formula & symmetry & system & functional & remark & ionization energy (IE) calculated with a semilocal XC functional [eV] & semi-local DFT electron affinity (EA) [eV] \\
\hline
Hg$_3$SiS$_2$F$_6$ & No. 164 & (0001) face & r2SCAN+rVV10 & - & 8.26 & 4.72 \\
Hf$_5$Pb$_3$Si$_8$O$_{32}$ & No. 115 & (100) face & r2SCAN+rVV10 & - & 8.20 & 6.13 \\
Cu$_2$LiB$_3$S$_6$ & No. 122 & (110) face, against: water & r2SCAN+rVV10 & - & 5.31 & 3.37 \\
Hg$_2$H$_3$F$_3$O$_2$ & No. 4 & (001) face & r2SCAN+rVV10 & - & 8.27 & 6.44 \\
ScCuBa$_2$O$_3$Te & No. 129 & (001) face & r2SCAN+rVV10 & - & 1.94 & 0.53 \\
Ta$_2$Ba$_4$K$_3$Cs$_3$O$_{12}$ & No. 12 & (001) face & r2SCAN+rVV10 & - & 1.76 & -1.21 \\
ScClF2 & Cmcm & (010) surface & r2SCAN+rVV10 & - & 8.52 & 3.87 \\
AlZnRbF$_6$ & No. 74 & (101) face & r2SCAN+rVV10 & - & 7.79 & 2.21 \\
RaTiN2 & P4/nmm & (001) surface & r2SCAN+rVV10 & - & 1.22 & 0.46 \\
TiWSiO$_{12}$P$_2$ & No. 2 & (110) face & r2SCAN+U+rVV10 & a learned potential puts a cut that couldn't be used 0.15 J/m² lower & 9.12 & 6.01 \\
InClF2 & C222_1 & (100) surface & r2SCAN & - & 9.66 & 6.47 \\
GaPb$_5$KO$_{12}$ & No. 12 & (101) face & r2SCAN+rVV10 & about 0.7 eV more on a face of like energy & 6.68 & 5.75 \\
LaB$_3$O$_6$ & No. 15 & (001) face, against: Si & r2SCAN & - & 6.88 & 1.45 \\
AlLiGe$_2$Se$_4$ & No. 14 & (010) face, atoms: as cut & r2SCAN+rVV10 & - & 5.50 & 3.55 \\
Zn$_2$NiB$_2$F$_{14}$ & No. 148 & (0001) face & r2SCAN+rVV10 & - & 11.17 & 9.25 \\
AlBa$_3$HO$_4$ & No. 140 & (112) face & r2SCAN+rVV10 & about 2.1 eV more on a face of like energy & 2.82 & -1.33 \\